First-principles data

| Formula | Space group | Case | Theory | Remark | Result |
|---|---|---|---|---|---|
| monoclinic Fe<sub>5</sub>Ni<sub>4</sub>Pt<sub>3</sub> | Pm, no. 6 | +2.4% biaxial strain in the (001) plane | EAM (force field) | - | strain-induced change in total energy 10.41 meV/atom; half-trace of the in-plane stress tensor (compression negative) 5.606 GPa |
| rhombohedral AsGaIn<sub>2</sub>Li<sub>4</sub> | R-3m, no. 166 | -0.8% uniaxial strain along [11-20] | SevenNet-0 (machine-learned potential) | doubtful: it relaxed to a cell whose proportions differ from the given one's by over 8% | strain-induced change in total energy -4.803 meV/atom; uniaxial normal stress (compression negative) 1.457 GPa |
| orthorhombic MoSb<sub>2</sub> | Pnnm, no. 58 | +1.6% biaxial strain in the (001) plane, other dimensions held | PET-OMat-S (machine-learned potential) | - | strain-induced change in total energy 6.107 meV/atom; half-trace of the in-plane stress tensor (compression negative) 2.232 GPa |
| cubic perovskite CsF<sub>3</sub>Hg | - | +1.2% biaxial strain in the (001) plane | DFT-PBE | - | strain-induced change in total energy 1.679 meV/atom; half-trace of the in-plane stress tensor (compression negative) 0.965 GPa |
| trigonal Al<sub>3</sub>NPSb | P3m1, no. 156 | +3% uniaxial strain along [11-20], other dimensions held | MACE-MPA-0 (machine-learned potential) | - | strain-induced change in total energy 5.315 meV/atom; uniaxial normal stress (compression negative) 2.920 GPa |
| WMoSe4 | P-6m2 | +1.2% biaxial strain in the (0001) plane | GFN1-xTB (tight binding) | - | strain-induced change in total energy 3.083 meV/atom; half-trace of the in-plane stress tensor (compression negative) 2.052 GPa |
| rhombohedral Al<sub>2</sub>LaO<sub>6</sub>Y | R32, no. 155 | +3.6% uniaxial strain along [11-20], other dimensions held | PET-MAD-S 1.6+D3(BJ) (machine-learned potential) | doubtful: the cells may differ in a second way, such as a distortion that only some of them made, so their differences needn't come from the stated change | strain-induced change in total energy 12.27 meV/atom |
| trigonal MgO<sub>4</sub>Zn<sub>3</sub> | P3m1, no. 156 | -3% uniaxial strain along [0001], other dimensions held | DFT-PBE | - | strain-induced change in total energy 6.802 meV/atom; uniaxial normal stress (compression negative) -5.519 GPa |
| GaAlO3 | R32 | -1.2% biaxial strain in the (10-10) plane | DFT-PBE | - | strain-induced change in total energy 3.639 meV/atom; half-trace of the in-plane stress tensor (compression negative) -4.946 GPa |
| monoclinic AsNb<sub>2</sub>O<sub>10</sub>Ta | Pm, no. 6 | -1% uniaxial strain along [010] | DFT-PBEsol | - | strain-induced change in total energy 0.974 meV/atom; uniaxial normal stress (compression negative) -2.155 GPa |
| orthorhombic B<sub>2</sub>CoFe | Pmc2<sub>1</sub>, no. 26 | +2.4% uniaxial strain along [001], other dimensions held | DFT-PBE | doubtful | strain-induced change in total energy 5.062 meV/atom |
| orthorhombic C<sub>4</sub>ErHf | Pmmm, no. 47 | +1% biaxial strain in the (010) plane | PET-OMat-S (machine-learned potential) | - | strain-induced change in total energy 2.877 meV/atom; half-trace of the in-plane stress tensor (compression negative) 4.363 GPa |
| tetragonal Cl<sub>6</sub>Cs<sub>2</sub>PbSn | P4/mmm, no. 123 | +2% biaxial strain in the (001) plane | DFT-PBEsol | - | strain-induced change in total energy 4.447 meV/atom; half-trace of the in-plane stress tensor (compression negative) 1.171 GPa |
| rhombohedral CdO<sub>6</sub>Sn<sub>2</sub>Zn | R3, no. 146 | -1.5% biaxial strain in the (10-10) plane | MACE-MPA-0+D3(BJ) (machine-learned potential) | - | strain-induced change in total energy 3.723 meV/atom; half-trace of the in-plane stress tensor (compression negative) -3.275 GPa |
| MoSe<sub>2</sub> (molybdenum diselenide) | - | nanosheet, +2% biaxial strain in its plane | MACE-MPA-0 (machine-learned potential) | - | strain-induced change in total energy 8.610 meV/atom; average in-plane stress (tensile positive) 2.085 N/m |
| tetragonal zirconium oxysulfide | - | -3% uniaxial strain along [110], other dimensions held | PET-OMAD-S (machine-learned potential) | - | strain-induced change in total energy 12.52 meV/atom; uniaxial normal stress (compression negative) -10.50 GPa |
| ε-Cu3Sn | Pmmn | +0.75% biaxial strain in the (001) plane | PET-OMAD-S (machine-learned potential) | - | strain-induced change in total energy 0.763 meV/atom; half-trace of the in-plane stress tensor (compression negative) 1.128 GPa |
| trigonal Te | P3121 | +2% biaxial strain in the (0001) plane, other dimensions held | PBEsol+D3(BJ) | - | strain-induced change in total energy 7.433 meV/atom; half-trace of the in-plane stress tensor (compression negative) 1.760 GPa |
| galena (lead sulfide) | Fm-3m, no. 225 | +1% biaxial strain in the (001) plane | DFT (LDA) | - | strain-induced change in total energy 2.642 meV/atom; half-trace of the in-plane stress tensor (compression negative) 1.668 GPa |
| trigonal K<sub>4</sub>O<sub>6</sub>SbTa | P3, no. 143 | -4.5% uniaxial strain along [0001], other dimensions held | DFT-r2SCAN | - | strain-induced change in total energy 16.02 meV/atom; uniaxial normal stress (compression negative) -7.065 GPa |
| SSe<sub>3</sub>W<sub>2</sub> | - | nanosheet, -1% biaxial strain in its plane | GFN1-xTB (tight binding) | - | strain-induced change in total energy 2.497 meV/atom; average in-plane stress (tensile positive) -1.326 N/m |
| Hf2N2O | C2/c | -2% biaxial strain in the (001) plane | DFT-r2SCAN | - | strain-induced change in total energy 16.67 meV/atom; half-trace of the in-plane stress tensor (compression negative) -10.65 GPa |
| tetragonal Co<sub>6</sub>Fe<sub>2</sub>NiSi<sub>3</sub> | I4/mmm, no. 139 | +1% uniaxial strain along [100] | MACE-MPA-0 (machine-learned potential) | - | strain-induced change in total energy 0.661 meV/atom; uniaxial normal stress (compression negative) 1.985 GPa |
| In2S3 | R-3c | +1% biaxial strain in the (10-10) plane | rev-vdW-DF2 | - | strain-induced change in total energy 1.428 meV/atom; half-trace of the in-plane stress tensor (compression negative) 0.992 GPa |
| matlockite-type yttrium oxychloride | - | +2.25% shear strain between [001] and [100] | PET-MAD-S 1.6 (machine-learned potential) | - | strain-induced change in total energy 0.885 meV/atom; τ 0.739 GPa |
| Ta2NbSbO10 | Pm | -1% uniaxial strain along [100] | PET-OMAD-S (machine-learned potential) | - | strain-induced change in total energy 2.284 meV/atom; uniaxial normal stress (compression negative) -5.370 GPa |
| tetragonal barium titanate | - | +1% biaxial strain in the (100) plane, other dimensions held | DFT-PBEsol | - | strain-induced change in total energy 2.376 meV/atom; half-trace of the in-plane stress tensor (compression negative) 2.896 GPa |
| orthorhombic Ca<sub>2</sub>SnO<sub>4</sub> (calcium orthostannate) | Pbam, no. 55 | -1.5% uniaxial strain along [001] | rigid-ion Morse (force field) | - | strain-induced change in total energy 1.893 meV/atom; uniaxial normal stress (compression negative) -3.094 GPa |
| hexagonal As<sub>2</sub>LuPZn<sub>3</sub> | P-6m2, no. 187 | -1% uniaxial strain along [0001] | DFT (LDA) | - | strain-induced change in total energy 1.423 meV/atom; uniaxial normal stress (compression negative) -1.852 GPa |
| monoclinic CoIr<sub>2</sub>Ni<sub>5</sub>Si<sub>8</sub> | Pm, no. 6 | +1.5% biaxial strain in the (001) plane | PET-OMat-S (machine-learned potential) | - | strain-induced change in total energy 4.816 meV/atom; half-trace of the in-plane stress tensor (compression negative) 3.914 GPa |
| trigonal PtS<sub>4</sub>Sn | P-3m1, no. 164 | +0.75% biaxial strain in the (0001) plane | PET-OMAD-S+D3(BJ) (machine-learned potential) | doubtful: it relaxed to a cell whose proportions differ from the given one's by over 8% | strain-induced change in total energy 1.009 meV/atom; half-trace of the in-plane stress tensor (compression negative) 1.163 GPa |
| monoclinic Mo<sub>3</sub>Ta<sub>2</sub>W<sub>2</sub> | C2/m, no. 12 | -0.8% biaxial strain in the (001) plane | EAM (force field) | - | strain-induced change in total energy 2.884 meV/atom; half-trace of the in-plane stress tensor (compression negative) -3.567 GPa |